[HSE06@PBE] 2H-tin disulfide, -3% axial strain along [11-20] at fixed cross-section: calculated band gap = 2.01 eV; vs measured: unstrained SnS2 (CdI2 type, berndtite, P-3m1): band gap = 2.2 eV
[r2SCAN] ordered Ta0.5Nb0.5C (P-6m2, no. 187), at 5 GPa, starting from the P-6m2 structure: calculated band gap = 0.00 eV
[PBE] MoNbTi2O8 (C2/m, no. 12): calculated band gap = 0.00 eV
[PBE] TiSTe, 2D form, uniaxial strain of +3% parallel to the shortest primitive vector, no Poisson relaxation: calculated band gap = 0.00 eV
[PW91] ordered BaSe0.5S0.5 (P4/mmm, no. 123), under biaxial strain of +1.2% in the (001) plane: calculated band gap = 2.05 eV
[LDA] MgBe2N2 (P-3m1): calculated band gap = 4.15 eV
[LDA] Ta4Co7Cu (C2/m, no. 12), under biaxial strain of +1% in the (100) plane: calculated band gap = 0.00 eV
[PBE+SOC] InS (indium monosulfide), 2D form, keeping the InSe lattice: calculated band gap = 1.00 eV
[PBEsol] ordered Cd0.5Zn0.5O (Cm, no. 8), under biaxial strain of -1% in the (001) plane (remark: doubtful: the gap is so narrow that the bands may be crossed or inverted): calculated band gap = 0.07 eV
[GLLB-SC] ordered Mg0.25Cd0.5Hg0.25Te (Pm, no. 6): calculated band gap = 1.30 eV
[PBEsol] Cd3BiAs (Cmme): calculated band gap = 0.00 eV
[GW (G0W0@PBE)] In2AlP3 (P3m1, no. 156), uniaxial strain ∥ [0001]: -1.6%: calculated band gap = 1.74 eV
[PBE+U] TiTa2NbO8 (Cmmm, no. 65), P = 4 GPa: calculated band gap = 0.00 eV
[PBE] IrCo2RuSi4 (Pm, no. 6): calculated band gap = 0.00 eV
[r2SCAN] Bi4AsO4I (C2/m, no. 12): calculated band gap = 0.54 eV
[LDA] TiGe2 (titanium digermanide) (I4/mmm, no. 139): calculated band gap = 0.00 eV; vs measured: TiGe2 (Fddd): band gap = 0 eV (metallic, no gap)